formula, symmetry, case, functional, remark, result
ScAl, Pm-3m, "free-standing 0.24 nm thick (110) film, 1 atomic layer, 300 K, current along [001]", PBEsol on rescaled r²SCAN geometries, not checked against measurements; the relaxation wasn't fully converged, width-normalized ballistic conductance at ΔEF = -0.2 eV 4.96 G₀/nm; width-normalized ballistic conductance at ΔEF = -0.1 eV 4.92 G₀/nm; width-normalized ballistic conductance at ΔEF = +0.1 eV 3.92 G₀/nm; width-normalized ballistic conductance at ΔEF = +0.2 eV 3.41 G₀/nm
nickel monosilicide (NiSi), Pnma, "substrate-free layer, 1.17 nm thick, parallel to the (010) plane, slab of 7 atomic layers, ordered Cl adlayer (3.5 atoms/nm²) on the top surface, 300 K, transport along [100]", RPBE on rescaled r²SCAN geometries, not checked against measurements, ballistic conductance normalised to width 7.60 G₀/nm; ballistic conductance per unit area 0.496 ×10¹⁵ S/m²; ballistic G/A as a fraction of the bulk value 0.779; ratio of electrical conductivity to that of the bulk for a common constant relaxation time 0.514; ballistic conductance normalised by that of the bare film for the same transport direction 0.851
ruthenium metal (Ru), P6_3/mmc, "substrate-free layer, 1.17 nm thick, parallel to the (10-10) plane, 10-atomic-layer film at 300 K, current flow parallel to [1-210], two Ru-terminated surfaces with a first interlayer distance of 0.78 Å as cleaved, 8.7 Cl adatoms per nm² in an ordered array on the upper one", RPBE on rescaled r²SCAN geometries, not checked against measurements; functionals differ widely on its moments; the adsorbed atoms are so close that they probably repel and overlap, width-normalized ballistic conductance at ΔEF = -0.2 eV 18.6 G₀/nm; width-normalized ballistic conductance at ΔEF = -0.1 eV 17.6 G₀/nm; width-normalized ballistic conductance at ΔEF = +0.1 eV 18.2 G₀/nm; width-normalized ballistic conductance at ΔEF = +0.2 eV 19.2 G₀/nm
tantalum mononitride (TaN), Fm-3m, "substrate-free layer, 0.22 nm thick, parallel to the (100) plane, 1 monolayer, 300 K, transport along [011]", RPBE on rescaled r²SCAN geometries, not checked against measurements, ballistic conductance normalised to width 4.54 G₀/nm; ballistic conductance per unit area 1.59 ×10¹⁵ S/m²; ballistic G/A as a fraction of the bulk value 0.982; ratio of electrical conductivity to that of the bulk for a common constant relaxation time 0.757; relative contribution of the majority spin channel to the total ballistic conductance 52 %
TaC, Fm-3m, "free-standing 0.67 nm thick (100) film, 3 atomic layers, 300 K, current along [011]", PBEsol on rescaled r²SCAN geometries, not checked against measurements, ballistic conductance normalised to width 8.60 G₀/nm; ballistic conductance per unit area 1.00 ×10¹⁵ S/m²; ballistic G/A as a fraction of the bulk value 0.923; ratio of electrical conductivity to that of the bulk for a common constant relaxation time 0.748
Ru2Al3, I4/mmm, "substrate-free layer, 2.86 nm thick, parallel to the (001) plane, 20-atomic-layer slab, both surfaces Al-terminated, unrelaxed spacing of 1.26 Å to the subsurface Ru layer, T = 300 K, transport along [110]", r²SCAN, not checked against measurements, ballistic conductance normalised to width 18.2 G₀/nm; ballistic conductance per unit area 0.494 ×10¹⁵ S/m²; ballistic G/A as a fraction of the bulk value 0.962; ratio of electrical conductivity to that of the bulk for a common constant relaxation time 1.01
CoSi, P213, "free-standing 3.07 nm thick (100) film, 56 atomic layers, both faces Co/Si-terminated and cut 1.32 Å above the next Co/Si layer, 300 K, current along the more conductive in-plane <100> axis", RPBE on rescaled r²SCAN geometries, not checked against measurements; functionals differ widely on its moments; very sensitive to the Fermi level, width-normalized ballistic conductance at ΔEF = -0.2 eV 11.4 G₀/nm; width-normalized ballistic conductance at ΔEF = -0.1 eV 8.07 G₀/nm; width-normalized ballistic conductance at ΔEF = +0.1 eV 5.61 G₀/nm; width-normalized ballistic conductance at ΔEF = +0.2 eV 5.89 G₀/nm
diplatinum silicide (Pt2Si), I4/mmm, "substrate-free layer, 0.7 nm thick, parallel to the (001) plane, 5 atomic layers, Si-terminated on both sides, T = 300 K, transport along [110]", PBEsol on rescaled r²SCAN geometries, not checked against measurements, width-normalized ballistic conductance at ΔEF = -0.2 eV 4.96 G₀/nm; width-normalized ballistic conductance at ΔEF = -0.1 eV 6.41 G₀/nm; width-normalized ballistic conductance at ΔEF = +0.1 eV 6.10 G₀/nm; width-normalized ballistic conductance at ΔEF = +0.2 eV 6.09 G₀/nm